Calculated properties

Stillinger-Weber (force field) gives a 2D sheet of MoSSe (uniaxial strain εyy = -1.5%, y in-plane and ⊥ shortest lattice vector) a strain energy of 2.075 meV per atom and a 2D uniaxial stress σ (positive in tension) of -1.480 N/m.
PBEsol gives a 2D sheet of PbSe (lead selenide) (strained +4.8% along both in-plane axes) a strain energy of 47.22 meV per atom and a mean normal membrane stress (tension positive) of 2.944 N/m.